DFT results

formula, symmetry, system, theory, result
wurtzite gallium nitride, P6₃mc, "complex formed by a native N interstitial and an Al atom occupying a Ga lattice site (Nᵢ–Al_Ga), charge +1, spin 1, about Cs symmetry, nucleus: Ga with 4 N at 1.92 to 1.95 Å, 4.56 Å from the atom with the most spin, mean of 2 alike", PBEsol on HSE06 geometries, ⁶⁹Ga quadrupole coupling constant -6.92 MHz; N↑ − N↓ in the atom's Voronoi cell 0.005 electrons
monoclinic IGZO, P2/m, "complex formed by Zn on the Ga site and a N atom occupying an O lattice site (Zn_Ga–N_O), Ga and Zn ordered in rows, charge +3, spin 1/2, on the O site with 1 Ga and 3 In at a mean 2.15 Å, about C1 symmetry, nucleus: Ga with 5 O at 1.85 to 2.23 Å, 3.52 Å from the atom with the most spin", HSE06 hybrid DFT, ⁶⁹Ga quadrupole coupling constant 20.7 MHz; quadrupolar asymmetry parameter ηQ 0.68; N↑ − N↓ in the atom's Voronoi cell 0.000 electrons